DFT results

an N dangling bond backed by two Si in which S replaces the N, close to the interface of Si3N4 and the polar faces of GaN (amorphous Si3N4 on GaN(0001) (Ga face), interface no. 1, 5.4 Å from the interface into the Si3N4) was studied in HSE (remark: one site in one model; not checked against measurements), where its passivation reaction energy (negative if exothermic) exchanging atoms with orthorhombic S8 and N2 molecules (Fermi level at mid-gap of GaN) equals -0.71 eV.